DFT results

Rb2NaCrF6 (space group Fm-3m), (110) surface, 11.9 Å film by r2SCAN+rVV10 → electron affinity (EA) 2.38 eV
CuAl₇ (space group P4/mmm) by r2SCAN+rVV10 → density of electronic states g(E) within roughly 0.4 eV on either side of the Fermi level 0.343 states/eV per atom
Zr₅NbC₅ (space group C2/m), Na(Zr) defect (site 1 of 3), site fraction 1/15 by DFT-HSE06 → substitutional energy 3.96 eV
(010)-oriented Sn₅HgSe₆ surface (space group C2/m), t_film = 12.5 Å by HSEsol → calculated Eg (direct) 0.896 eV
HgZnS₂ (space group Pmn2₁) by DFT (LDA) → calculated Eg (direct) 0.300 eV
Au₃Ag₇In₂ (space group P3m1), neutral Auᵢ defect, 48-site supercell, all Δμ = 0 relative to the elemental phases by PET-MAD-S 1.6 (machine-learned potential) (remark: doubtful: the cell, or its vacuum, may be too small for this result) → formation energy 1.36 eV
BiSbSe3 (space group Pmn21), sheet, 2 layers by SG4 → mh* (harmonic average over directions) 0.659 m_e
Ta₂NbP₃, (10-10) film, film thickness ca. 10 Å, Miller–Bravais indices {11-20} in the hexagonal parent, Ti substitution at the outermost Ta positions by DFT-PBEsol → mean nearest-neighbour distance 2.467 Å, thickness between the outermost atoms 8.278 Å, distance from a substituent to the closest unsubstituted atom of the slab 2.411 Å
RhBiS (space group P2₁3), Sb(Bi) defect, site fraction 1/8 by evGW0@PBEsol → calculated largest energy gap near the Fermi level 0.929 eV, calculated occupied-unoccupied gap 0.929 eV
Ir3Pt (space group I4/mmm), (100) surface, 7.7 Å film by DFT (LDA) → WF 5.97 eV
Zr₅Sb₃ (space group P6₃/mcm), neutral Sb(Zr) defect (8-fold site), 48-atom cell, Sb-rich growth conditions by DFT (LDA) (remark: doubtful: it includes the strain energy of another functional's geometry) → formation energy 1.08 eV
ScI₃ (space group R3̄), sheet, 2 monolayers by DFT (LDA) → ionization energy 6.48 eV